Calculations on MgHfMn2 (I4/mmm) with r²SCAN yield an E_f of 0.11 eV atom⁻¹.